Within r2SCAN+rVV10, the band of the Hf-Cl stretch of Cl bonded to Hf (mixed with the torsion of OH bonded to Si; one mode per cell) at the reacting site after the step O-HfCl3* + O → O-HfOCl2* + Cl (earlier: HfCl4 binds at O-H and loses Cl as HCl) on α-cristobalite SiO2(101) surface with 4.9 single silanol groups per nm² (cell covering 1.6 square nanometres) (remark: not checked against measurements; the product may have lower forms; less sure, as it couples to atoms that were held) is found to have an infrared band strength per cell for out-of-plane polarisation of 21 km/mol.